First-principles data

Calculations on Y₂AsSe [No. 59] with OFR2 (remark: doubtful: it includes the strain energy of another functional's geometry) yield a heat of formation of -1.9 eV per atom. With PET-OMat-S (machine-learned potential), we obtain for W₂Ti₄C₅Si [No. 156] a heat of formation of -0.2 eV per atom. Calculations on BaCaCu2Zn2 [P-3m1] with r2SCAN yield a heat of formation of -0.1 eV per atom. Calculations on HfZr₂ [No. 191] with LDA yield a heat of formation of 0.0 eV per atom. With MACE-MPA-0 (machine-learned potential), we obtain for CuGe₂As₃ [No. 9] a heat of formation of 0.0 eV per atom. With PBEsol, we obtain for SrCa₂Se₃ [No. 164] a heat of formation of -2.0 eV per atom. Calculations on TaRuN [No. 129] with optPBE-vdW yield a heat of formation of -0.6 eV per atom. With MACE-MPA-0 (machine-learned potential), we obtain for AuAg₂In [No. 139] a heat of formation of -0.1 eV per atom.